Calculated properties

The reaction O-Co(C5H5)* + MeOH → O-Co(OMe)* + CpH (co-reactant's ligand exchange; following O-H* + CoCp2 → O-Co(C5H5)* + CpH; the grafted Co is bonded to one O and one OH of the surface) on α-cristobalite SiO2(101) with single silanols (one OH per surface Si) at 4.9 per nm² (1.63 nm² cell) was studied in r2SCAN+rVV10 (remark: the reference surface isn't in its lowest form; the reference surface relaxed to a lower form), where its Bader charge on the reacting Co atom in the transition state equals 1.29 e, its Bader charge on the reacting O atom in the transition state equals -1.16 e and its Bader charge on the reacting H atom in the transition state equals 0.40 e.